Simulation summary

We ran PBEsol on KLiTa2O6 (R3) (remark: doubtful: the cell and its end members may not have kept one structure) and found that its mixing energy relative to LiTaO3 and KTaO3 in the R3c structure is 54.39 meV/atom.